DFT results

reaction Rh(EtCp)(cod)* → Rh(cyclo[CCH2CH2CHCHCH2CH2CH])(EtCp)* + H* on Rh(211) precovered with 7.9 O per nm², 1.78 nm² cell, cod: 1,5-cyclooctadiene / RPBE//rev-vdW-DF2 (remark: the layer rearranges into a higher form than its reference, and a lower one may exist; it binds differently on the clean surface) / coverage-induced shift of the transition-state energy from its clean-surface value, both relative to the gas phase: 1.48 eV
the reaction (CH3)2NNH2* → N(CH3)2* + NH2* on Mo(110) precovered with 10.7 NH per nm², 1.12 nm² cell / optB88-vdW//rev-vdW-DF2 (remark: the same calculation in rev-vdW-DF2 missed its lab check on clean surfaces' barriers; it binds differently on the clean surface; further bonds break past the saddle) / coverage-induced shift of the transition-state energy from its clean-surface value, both relative to the gas phase: 1.50 eV